First-principles data

## Al<sub>4</sub>AsN<sub>3</sub> in P-43m
GGA-PBEsol results
remark: doubtful: the k-mesh, or the interpolation on it, may be too coarse
empirical Vickers hardness estimate: 3.386 GPa
v<sub>L</sub> (polycrystal): 6.338 km s⁻¹
isotropic aggregate V<sub>S</sub>: 2.503 km s⁻¹
elastic Debye temperature θ<sub>D</sub>: 358.8 K

## Ga<sub>2</sub>MgS<sub>2</sub>Se<sub>2</sub> in C2, biaxial ε<sub>∥</sub> = +2.25%, (001) plane
GGA-PBE results
calculated E<sub>g</sub>: 2.23 eV